monolayer MoS2, with one top S in 16 missing, etch step Br2(g) → Br (held as an anion, near the surface but with no covalent bond to it) + Br (on 3 Mo) (Br2 breaking its Br-Br bond), in-plane cell area of 1.40 nm² / RPBE//r2SCAN+rVV10 (remark: not checked against measurements) / reaction energy (from the separated reactants to the product): -0.86 eV
clean Mo(110) surface, reaction MoCl5 → MoCl4* + Cl* at a full inhibitor layer of butanethiol (bound by BuSH → C4H9S* + ½ H2; 5.9 per nm²), supercell area of 1.54 nm² / rev-vdW-DF2//r2SCAN+rVV10 (remark: not checked against measurements; its electronic state is in doubt; the inhibitors move aside, over an unknown barrier) / reaction energy (from the separated reactants to the adsorbed products): -1.17 eV
amorphous SiO2 with 4.1 OH per nm², reaction OH* + aniline → NHPh* + H2O, 1.45 nm² cell / r2SCAN+rVV10 (remark: not checked against measurements; one patch of a glass that a learned potential made; the slab has a lower form) / reaction energy (from the separated reactants to the separated products): 0.47 eV
reaction SiN(CH3)2* + H* → HN(CH3)2* + Si* on Ru/Si-terminated CsCl-type RuSi(110) / r2SCAN+rVV10//rev-vdW-DF2 (remark: not checked against measurements) / reaction energy (each species adsorbed separately): 0.61 eV